[PBEsol on HSE06 geometries] carbon (space group Fd-3m), monovacancy (V_C), charge -1, spin 3/2, about Td symmetry, nucleus: C with 3 C at 1.50 Å, with the most spin, mean of 4 alike: isotropic ¹³C hyperfine coupling a = 79.5 MHz, axial ¹³C hyperfine coupling b (A∥ = a + 2b) = 19.3 MHz, net spin on the atom (in its Voronoi cell) = 0.550 electrons
[PBEsol on HSE06 geometries] 4H-silicon carbide, yttrium incorporated on the silicon sublattice (Y_Si), 4H polytype, charge 0, spin 1/2, on the quasi-cubic site of Si, about Cs symmetry, nucleus: C with 3 Si at 1.81 to 1.83 Å and 1 Y at 2.20 Å, 3.77 Å from the atom with the most spin, mean of 2 alike: isotropic ¹³C hyperfine coupling a = 3.37 MHz, axial ¹³C hyperfine coupling b (A∥ = a + 2b) = 6.31 MHz, net spin on the atom (in its Voronoi cell) = 0.066 electrons